At the DFT (r2SCAN) level, Mn3Fe2Co2 in Fmmm (+2.4% uniaxial strain along [001]) shows a net magnetic moment μ of 2.89 Bohr magnetons per atom.

At the hybrid DFT (HSE06) level, a sheet of Ge2Bi2Te5 shows a theoretical Eg of 1.26 eV.

At the DFT-PBEsol level, Hf2Zn3Si in Fmmm shows a V/N of 15.8 A^3/atom.

According to r2SCAN+SOC, RuC in Immm (on the lattice of RuB) has an average DOS within approximately ±0.2 eV of the Fermi level of 0.793 states/eV per atom and a Fermi velocity averaged over the Fermi surface of 3.453 10⁵ m/s.

According to PET-OMat-S (machine-learned potential), InGa2Al3N6 in Amm2 has a V/N of 11.4 A^3/atom.

At the DFT-PBEsol level, Pb6SiSe8 in F-43m shows a V/N of 37.9 A^3/atom.

At the r2SCAN+D3(BJ) level, ZrSe3 in P21/m (+2% biaxial strain in the (001) plane) shows a distance from Zr to its farthest first-shell neighbor of 2.929 Å and a strain perpendicular to the (001) plane of -1.107 %.

At the PET-OMat-S (machine-learned potential) level, NbGe7C8 in P3m1 shows an elastic stiffness coefficient c44 of 78.58 GPa, a VRH Poisson's ratio of 0.227, an isotropic aggregate VP of 7.301 km/s, a transverse sound velocity vt of the polycrystalline aggregate of 4.338 km/s and a ΘD (elastic) of 616.1 K.